We ran HSE06 on the O-site Cl dopant in amorphous InGaZnO (In/Ga/Zn = 2/1/2) (at an O site with original Zn–O bonds of 2.03 and 2.08 Å and In–O bonds of 2.11 and 2.25 Å, E_F at the CBM, referenced to ½Cl₂ and ½O₂) (remark: a learned potential made the glass; not checked against measurements; one site in one model; includes a lasting rearrangement of the glass) and found that its formation energy of the defect in the +1 charge state is 0.29 eV and its formation energy of the defect in the -1 charge state is 2.00 eV.
We ran CCSD(T)//ωB97X-D3(BJ) on the gas-phase dissociative ionization e⁻ + ZrCpH3 → ZrCpH2⁺ + H + 2 e⁻ (remark: not checked against measurements) and found that its 0 K thermochemical limit for the reaction is 9.42 eV.
When the complex formed by a Ga vacancy defect and a B atom occupying a Ga lattice site in wurtzite GaN (charge -1, spin 1, about C1 symmetry, nucleus: N with 1 B at 1.60 Å and 2 Ga at 1.99 to 2.00 Å, with the most spin) is calculated with DD-PBE0 on HSE06 geometries, the isotropic ¹⁴N hfcc is 16.7 MHz, the b(¹⁴N) in A∥ = a + 2b is 19.3 MHz, the e²Qq/h (¹⁴N) is 3.57 MHz and the Voronoi spin population of the atom is 0.823 electrons.
We ran rev-vdW-DF2//r²SCAN+rVV10 on MoCl5 adsorbed on a full inhibitor layer of bis(dimethylamino)dimethylsilane (bound by SiMe2(NMe2)2 + 2 H* → SiC4H13N* + C2H7N; 2.0 per nm²), less one molecule per cell, on amorphous WO3 with 4.1 OH per nm² (a model of tungsten's native oxide) (1.46 nm² cell) (remark: not checked against measurements; one patch of a glass that a learned potential made) and found that its molecular ΔE_ads (negative for binding) is -1.60 eV.